First-principles data

Within PBEsol, MnFe₃ (#123) is found to have a volume of 10.7 Å³ per atom.

Within MACE-MPA-0 (machine-learned potential), PbZn₂PSb (#99) (at p = 4 GPa) is found to have a volume of 24.0 Å³ per atom.